Simulation summary

compound & space group & functional & E_f [eV/atom] \\
\hline
ordered Cd0.5Mg0.5S & P3m1 & WC & -1.0 \\